Simulation summary

Calculations on an extra Ag atom in porous organosilicate glass (SiCOH) with two methyl groups to three Si (charge 0, mean over cells) with DFT-r2SCAN (remark: the glass is a bond-switching model) yield a Bader charge of Ag (at the start of migration) of 0.07 e, a net spin moment (at the start of migration) of 1 μB, a distance from Ag to its nearest atom (at the start of migration) of 2.90 Å and a strain energy of the glass (at the start of migration) of 0.01 eV.
Calculations on silver diffusion via vacancies in tetragonal Nb₄N₃ in I4/mmm, No. 139 (substitutional on the Nb site, paired with V_Nb) with DFT-r2SCAN yield a Bader charge of Ag (at the transition state) of -0.01 e, a magnetic moment of Ag (at the transition state) of 0 μB, a relaxation volume (at the transition state) of 1.9 Å³, a shortest Ag-N distance (at the transition state) of 2.39 Å and a shortest Ag-Nb distance (at the transition state) of 2.72 Å.
Calculations on brittle cleavage along a (111) sheet of Ag solutes occupying Ir lattice sites in cubic Ir in Fm3̄m, No. 225 (3.91 Ag atoms/nm² (1 per 4 primitive surface cells), charge-neutral supercell, cleaved between atomic layers 2.22 Å apart, Ag on the relaxed cleavage surface) with DFT-r2SCAN yield a Bader charge of Ag of 0.21 e, a shortest Ag-Ir distance of 2.768 Å and a height of Ag above the outermost host atom of 0.52 Å.
With DFT-r2SCAN, we obtain for Ag on Al's site in Mo3Al in Pm-3n a Bader charge of Ag of -0.74 e, a magnetic moment of Ag of 0 μB, a relaxation volume of 2.8 Å³ and a shortest Ag-Mo distance of 2.79 Å.
With DFT-r2SCAN, we obtain for silver diffusion via vacancies in cubic OsAl in Pm3̄m, No. 221 (substitutional on the Os site, paired with V_Os) a Bader charge of Ag (at the transition state) of -0.88 e, a magnetic moment of Ag (at the transition state) of 0 μB, a relaxation volume (at the transition state) of 5.9 Å³, a shortest Ag-Al distance (at the transition state) of 2.67 Å and a shortest Ag-Os distance (at the transition state) of 2.92 Å.
With DFT-r2SCAN, we obtain for an extra Ag atom in organosilicate glass (SiCOH) with CH2 as a quarter of its bridges (charge +1, mean over cells) (remark: the glass is a bond-switching model) a Bader charge of Ag (at the transition state of migration) of 0.72 e, a net spin moment (at the transition state of migration) of 0.0 μB, a distance from Ag to its nearest atom (at the transition state of migration) of 2.12 Å and a strain energy of the glass (at the transition state of migration) of 0.49 eV.
Calculations on an extra Ag atom in amorphous GeSe (charge +1, mean over cells) with DFT-r2SCAN (remark: a learned potential made the glass) yield a Bader charge of Ag (at the transition state of migration) of 0.29 e, a net spin moment (at the transition state of migration) of 0.0 μB, a distance from Ag to its nearest atom (at the transition state of migration) of 2.55 Å and a strain energy of the glass (at the transition state of migration) of 0.35 eV.
Calculations on a single Ag interstitial in amorphous SiO₂ containing one OH group for every six Si atoms (q = +1, cell-to-cell mean) with DFT-r2SCAN (remark: the glass is a bond-switching model) yield a Bader charge of Ag (at the start of migration) of 0.75 e, a net spin moment (at the start of migration) of 0.0 μB, a distance from Ag to its nearest atom (at the start of migration) of 2.35 Å and a strain energy of the glass (at the start of migration) of 0.37 eV.